DFT results

| compound | symmetry | system | functional | remark | result |
|---|---|---|---|---|---|
| Co3Pt5 | P4/mmm | (110) surface, 9.5 Å film | BEEF-vdW | - | work function Φ 5.4 eV |
| Ag7 Sn1 | Fm-3m | neutral Sn vacancy defect, 32-atom cell, Sn-rich growth conditions | HSE06 | doubtful: it includes the strain energy of another functional's geometry | energy of formation 1.1 eV |
| Ti3Ir2Si3 | Cmcm | neutral Si vacancy (next to 2 Ir and 7 Ti), 48-atom cell, from the pure elements | PET-OMat-S (machine-learned potential) | - | energy of formation 3.8 eV |
| ordered Hf0.5Zr1.5Pd | P4mm | In on the Pd site (next to 8 Zr), 1/8 substitution | PBEsol | - | electronic DOS in a window of about ±0.4 eV centered on the Fermi energy 0.731 states/eV per atom |
| Rh1 Ta1 Zr2 | P4/mmm | - | HSE06 | - | electronic DOS in a window of about ±0.4 eV centered on the Fermi energy 0.664 states/eV per atom |
| Ti2WCo9 | R3m | neutral Ti-on-Co antisite (site 2 of 3), 36-atom cell | r2SCAN | - | electronic DOS in a window of about ±0.4 eV centered on the Fermi energy 0.898 states/eV per atom |
| Ba2Sr2SeTe3 | Cmmm | - | LAK | - | harmonic average of the effective mass of holes over crystal directions 0.520 m_0; Ba4SeTe3–Sr4SeTe3 mixing energy (Cmmm endmembers as reference) 18.04 meV per atom |
| As3 Se4 | R-3m | free-standing 2D crystal, thickness 1 layer | HSE06+D3(BJ) | - | work function Φ 4.4 eV |
| Rb2PdCl3I | Amm2 | - | rVV10 | - | me* 0.85 m_0 |
| Rh7 V3 | - | slab cut parallel to the (100) plane, slab thickness ca. 13 Å, Miller indices {110} in the underlying cubic lattice, Au substitution at the outermost Rh positions | HSE06 | - | work function Φ 4.3 eV |
| rhombohedral BiAlO3 | R3c | Pt on the Al site, 1/8 substitution | LDA | doubtful: it includes the strain energy of another functional's geometry | substitutional energy 9.1 eV |
| CaSnF6 | Fm-3m | (001) surface, 4.2 Å film | HSE06 | - | valence band maximum below the vacuum level 10.6 eV |